First-principles data

Crystal, Functional, Ideal work of separation [J m⁻²], Shear stiffness [GPa/nm], van der Waals gap (nucleus to nucleus) [Å]
2L-TaOI2, r2SCAN+rVV10, 0.251, 16.9, 2.86